| formula | symmetry | case | functional | WF [eV] |
|---|---|---|---|---|
| MgLaCu2Al | I-4m2 | (100) surface, 4.1 Å film | TM | 3.08 |
| tetragonal Sn$_{4}$CuTi | P4/mcc | (101) surface, d$_{slab}$ = 8.4 Å | GGA-PBEsol | 4.19 |
| La2PtAs | Cmcm | (001) surface, 8.7 Å film | r²SCAN | 2.93 |
| tetragonal Pd$_{2}$SrP$_{4}$ | I4/mmm | (100) surface, d$_{slab}$ = 3.4 Å | GGA-PBEsol | 4.88 |
| cubic TlHgYMg | F$\bar{4}$3m | (110) surface, d$_{slab}$ = 10.2 Å | r²SCAN | 3.92 |
| HfSc$_{5}$N$_{4}$ | - | (100)-cut slab, roughly 13 angstroms thick, using the ordered phase's crystallographic axes, outermost scandium atoms replaced by bismuth | DFT-LDA | 3.98 |
| monoclinic Cu$_{4}$Pt$_{2}$La$_{3}$ | C2/m | (110) surface, d$_{slab}$ = 7.9 Å | BEEF-vdW | 3.50 |
| HfV2SnS8 | Pm | sheet, 2 layers | BEEF-vdW | 6.35 |